DFT results

compound & symmetry & case & functional & volume [Å³ per atom] \\
\hline
K₃SbO₄ & P4̄3n & -3% biaxial strain in the (001) plane & PET-OMat-S (machine-learned potential) & 20.6 \\
Ce₂AgAuSi₂ & P3m1 & -4.5% uniaxial strain along [1-100] & PBEsol & 21.0 \\
Al₂Te₃ & I4₁md & - & CHGNet 0.3.0+D3(BJ) (machine-learned potential) & 31.9 \\
InSH & Pm & - & rev-vdW-DF2 & 22.8 \\
Rb₂K₂HgP₂ & R3̄m & - & PET-OMat-S (machine-learned potential) & 38.9 \\
HfTiV₂Si₄ & Pmmm & - & PBEsol & 14.1 \\
Ti₅Ni₃Pd₃Al & Imm2 & at 9 GPa & r2SCAN & 13.5 \\
V₂CrMn & Fm3̄m & - & PBEsol & 11.7 \\